Computed values

Compound	Space group	Case	Functional	Magnetic moment [μB per atom]
RuCo	P-3m1	-	LDA	0.64
Co6Hf2B	Fm-3m	+1.5% biaxial strain in the (001) plane	SCAN	0.33
FeCo3Pd	Imm2	-	r2SCAN	1.73
RuCs2Cl2Br4	I4/mmm	-	LAK	0.22